Calculated properties

compound & symmetry & theory & result \\
\hline
Ba3LaV3O12 & Cm & r2SCAN+SOC & Eg (r2SCAN+SOC) 3.77 eV \\
TiTa2Ge2 & P4/mbm & r2SCAN & interband ε2 at 3 eV 15; interband ε2 at 5 eV 11 \\